Simulation summary

MgNb2B6 (space group P6/mmm); PET-OMat-S (machine-learned potential); lowest optical phonon at the zone centre (negative if imaginary) 230.4 cm⁻¹
DyMn2GeSi (space group I4mm), on the lattice of LaMn2GeSi; SevenNet-0 (machine-learned potential); lowest optical phonon at the zone centre (negative if imaginary) 88.13 cm⁻¹
Y2NiAuC (space group P4/mmm); HSE; lowest optical phonon at the zone centre (negative if imaginary) 49.15 cm⁻¹
lanthanum arsenate (space group I41/amd), in the InAsO4 lattice; r²SCAN; lowest optical phonon at the zone centre (negative if imaginary) -205.6 cm⁻¹; mean electronic relative permittivity 3.562; long-wavelength refractive index (mean over directions) 1.887; birefringence (extraordinary less ordinary index) 0.038
cupric oxide (space group P42/mmc), uniaxial strain ∥ [100]: -0.8%; HSE; lowest optical phonon at the zone centre (negative if imaginary) 173.7 cm⁻¹
ZnNi2In (space group P4/mmm); GGA-PBEsol; lowest optical phonon at the zone centre (negative if imaginary) 113.6 cm⁻¹
BaNi3 (space group R-3m), uniaxial strain ∥ [0001]: -1%; PET-OMat-S (machine-learned potential); lowest optical phonon at the zone centre (negative if imaginary) 50.50 cm⁻¹
In3GaP2Sb2 (space group R3m), (0001) biaxial strain, ε = +1.2%; SevenNet-0 (machine-learned potential); lowest optical phonon at the zone centre (negative if imaginary) 30.67 cm⁻¹
TaMo2S5Se (space group P3m1); rVV10; lowest optical phonon at the zone centre (negative if imaginary) 21.11 cm⁻¹
SrInN (space group P4/nmm); GGA-PBEsol; lowest optical phonon at the zone centre (negative if imaginary) 87.02 cm⁻¹
ZnTlAlSe3Te (space group P1), -1.5% biaxial strain in the (001) plane, other dimensions held; r²SCAN; lowest optical phonon at the zone centre (negative if imaginary) 55.58 cm⁻¹
WMoS3Te (space group P3m1); HSE06+D3(BJ); lowest optical phonon at the zone centre (negative if imaginary) 40.08 cm⁻¹
Na2Mg2SbBi (space group P4mm); GGA-PBEsol; lowest optical phonon at the zone centre (negative if imaginary) 65.08 cm⁻¹
HfZr4Cu (space group P4/mmm), on the lattice of HfZr4Ag; GGA-PBEsol; lowest optical phonon at the zone centre (negative if imaginary) 54.24 cm⁻¹
K5AuBr4 (space group C2/m); r²SCAN; lowest optical phonon at the zone centre (negative if imaginary) 35.80 cm⁻¹; mean electronic relative permittivity 2.688; long-wavelength refractive index (mean over directions) 1.640
Na2Cu2SnTe4 (space group C2/m); MACE-MPA-0 (machine-learned potential); lowest optical phonon at the zone centre (negative if imaginary) 35.91 cm⁻¹